DFT results

Al-for-Si substitution in the near-interface region of SiO₂ on polar-oriented 4H-SiC, 1.3 Å into the amorphous SiO2 from interface 2, the C face, (000-1), of 4H-SiC against SiO2, at a site bonded to 1 C + 3 O by DFT (r2SCAN) (remark: one site in one model; one charge is only metastable; the same calculation in HSE06 missed its lab check) -> +1/0 CTL referenced to the 4H-SiC VBM -0.46 eV